DFT results

Task: estimate the r²SCAN+rVV10 result for rhombohedral Rb3NaU3S8 [R-3m, no. 166].
Answer: net magnetization 0.16 T

Task: estimate the r2SCAN meta-GGA result for monoclinic Yb2RhRuO6 [C2/m, no. 12].
Answer: ρλ along the worst axis 140 ×10⁻¹⁶ Ω m² and spin polarization P of the electric current -100 %

Task: estimate the r2SCAN meta-GGA result for Zr6CN [P-31c].
Answer: real permittivity ε′ at 633 nm 2.8 and imaginary part of the dielectric function at 633 nm 21

Task: estimate the r2SCAN meta-GGA result for monoclinic Sr2Pd3Sb2 [C2/m, no. 12].
Answer: main component Vzz of the EFG tensor at Sr 5.17 ×10²¹ V/m², quadrupole asymmetry parameter for strontium 0.54, absolute value of the nuclear quadrupole coupling constant of strontium 38.1 MHz, highest ν_NQR(Sr) 6.20 MHz, main component Vzz of the EFG tensor at Sb -17.0 ×10²¹ V/m² and quadrupole asymmetry parameter for antimony 0.65